* MoOI4_ads → MoOI3_ads + I_ads on silicon-terminated Mo5Si3(110): RPBE//rev-vdW-DF2 (remark: this method puts whole depositions too far uphill) ΔE_rxn (species adsorbed separately) -1.24 eV
* dissociation of adsorbed Si3H8 into adsorbed SiH3SiHSiH3 and H on W-covered, Si-terminated tetragonal WSi2(112) (18.5 W nm⁻²), 1.24 nm² surface supercell: optB88-vdW//rev-vdW-DF2 (remark: the same calculation in rev-vdW-DF2 missed its lab check on clean surfaces' barriers; an adsorbate has partly split; an adsorbed state may be short-lived; the layer is metastable; only an estimate, as no saddle converged; a reactant or product has no intact minimum; the top lies below the separated reactants or products) transition-state energy relative to the separately adsorbed products -0.19 eV